formula & space group & system & method & result & measured \\
\hline
Ti$_{2}$V$_{3}$N$_{5}$(201) & C2/m & - & r2SCAN & electron work function 3.0 eV & - \\
Cu$_{3}$As$_{2}$ & R32 & - & r2SCAN+rVV10 & ρ$_{calc}$ 7.09 g/cm3; energy relative to competing phases 54 meV atom⁻¹; atomisation energy per atom 3.65 eV atom⁻¹; electronic DOS g(E$_{F}$) 0.55 per eV per atom & - \\
In2GeTe4 & P-1 & - & r2SCAN+rVV10 & ρ$_{calc}$ 5.84 g/cm3; energy relative to competing phases 45 meV atom⁻¹; atomisation energy per atom 3.05 eV atom⁻¹ & - \\
Y$_{3}$Ni$_{16}$P$_{4}$Se$_{14}$ & P$\bar{3}$ & no spin & r2SCAN+rVV10 & ρ$_{calc}$ 5.86 g/cm3; atomisation energy per atom 4.56 eV atom⁻¹; electronic DOS g(E$_{F}$) 0.737 per eV per atom & - \\
K$_{2}$Hg(TeO$_{3}$)$_{2}$ & P$\bar{1}$ & - & r2SCAN & V/N 18 Å³/atom & - \\
antimony trisulfide & Pnma & - & HSE06+D3 & calculated lowest direct bandgap 1.69 eV; ρ$_{calc}$ 4.91 g/cm3; energy relative to competing phases -82 meV atom⁻¹ & smallest direct gap = 1.72 eV (single crystal, optical absorption), density = 4.63 g/cm³ (stibnite, calculated from X-ray cell) \\
CrMo$_{2}$O$_{6}$ & P2$_{1}$/c & - & r2SCAN+U & site magnetic moment (max.) 2.45 Bohr magnetons; saturation magnetisation μ_0M_s 0.71 T; energetic preference for ferromagnetism over the lowest-lying alternative ordering 2 meV per magnetic atom & - \\
In$_{2}$RuVO$_{8}$ & P2/c & - & r2SCAN & bulk modulus B 189 GPa & - \\
Ba$_{6}$Hf$_{3}$TaMoTcO$_{18}$ & P4mm & - & HSE06 & calculated band gap 1.0 eV & - \\
nickel molybdate & I4$_{1}$md & - & r2SCAN+U & calculated band gap 1.9 eV & NiMoO4 (C2/m): band gap = 2.2 eV \\
MgTiNi$_{2}$(331) & Fm$\bar{3}$m & no spin & r2SCAN & surface formation energy 1.8 J/m² & - \\
PdGa$_{2}$O$_{5}$ & P2/m & - & r2SCAN & calculated band gap 1.0 eV & - \\
Y$_{3}$WN$_{5}$ & P$\bar{4}$3m & - & r2SCAN & V/N 15 Å³/atom & - \\
KAl2SbO6 & Cm & - & r2SCAN+rVV10 & calculated band gap 4.3 eV & - \\
Zr5Co5Bi3 & R3m & - & r2SCAN & modulus of elasticity in shear 55 GPa; modulus of elasticity 144 GPa & - \\
ZrSn$_{2}$O$_{6}$ & P$\bar{3}$1m & - & AFQMC on the volume (with the RPA's size correction and r2SCAN's curve) & AFQMC bulk modulus 206 GPa; V$_{0}$ (AFQMC) 12.08 Å³/atom & - \\